Calculations on La2Al2SeS3 [Cm] with BEEF-vdW yield a bulk modulus of 60 GPa.

Calculations on Mo4Pt3Ag [Cmm2] with DFT (PBEsol) yield a bulk modulus of 278 GPa.

With PET-OMat-S (machine-learned potential), we obtain for Ca$_{2}$Bi$_{2}$O$_{7}$ (calcium bismuth oxide) [No. 12] a bulk modulus of 67 GPa.

Calculations on the Y-Fe-Zn compound YFe$_{2}$Zn [No. 160] with DFT (PBEsol) yield a bulk modulus of 104 GPa.

With PET-OMat-S (machine-learned potential), we obtain for the Fe-Co-Zn compound Fe$_{2}$CoZn [No. 99] (remark: doubtful: it relaxed to a cell whose proportions differ from the given one's by over 8%) a bulk modulus of 138 GPa.

Calculations on Ti$_{2}$AuC (titanium gold carbide) [No. 194] with PET-OMAD-S (machine-learned potential) yield a bulk modulus of 156 GPa.

With DFT (PBEsol), we obtain for Mo$_{3}$PtSe$_{8}$ (molybdenum platinum selenide) [No. 148] a bulk modulus of 127 GPa.

With DFT (PBEsol), we obtain for the Hf-Ni-Ga compound HfNi$_{6}$Ga [No. 123] a bulk modulus of 205 GPa.

With PET-OMAD-S (machine-learned potential), we obtain for Y$_{2}$Si$_{3}$ (yttrium silicide) [No. 43] a bulk modulus of 90 GPa.

Calculations on the Ba-Cu-Zn-Al compound BaCuZnAl [No. 160] with DFT (PBEsol) yield a bulk modulus of 50 GPa.

With PET-OMat-S (machine-learned potential), we obtain for the Ba-Au-Zn-Ga compound BaAu$_{2}$ZnGa [No. 119] a bulk modulus of 53 GPa.

Calculations on the Rh-Cu-Al compound RhCuAl$_{2}$ [No. 225] with PET-OMat-S (machine-learned potential) yield a bulk modulus of 152 GPa.